* alpha-quartz SiO2 (P3221), N on O's site next to a vacancy of O, charge -1, atom: N with 2 Si at 1.62 Å, part of the defect: r²SCAN ΔSCF (remark: such values missed their lab check) N 1s core-level binding energy shift relative to substitutional N on the O site in charge state -1 0.02 eV, N 1s initial-state CLS vs. N_O (q = -1) 0.21 eV, final-state contribution to the N 1s core-level shift relative to N on the O site in charge state -1 -0.19 eV
* β-Si3N4 (0001) facet functionalized with NH2 at 6.0/nm² and NH at 6.0/nm², N atom (in H4NSi; bonded to 2 H and Si; accepting an H bond from N) of the adsorbed product of the step N-SiH2I* + NH3 → N-SiH2(NH2)* + HI (earlier: SiH2I2 binds at N-H and loses I as HI), coverage 0.67 × 10¹⁴ cm⁻²: HSE06 ΔSCF on r²SCAN+rVV10 geometries (remark: not checked against measurements; the product may have lower forms) ΔE_B(N 1s) relative to N bound to 3 H in NH3(g) -2.28 eV